DFT results

Compound, Symmetry, Theory, Energy of mixing from Ga2TeS and Ga2TeSe in the P2/m structure [meV/atom]
Ga4Te2SeS, Pm, LDA, 2.529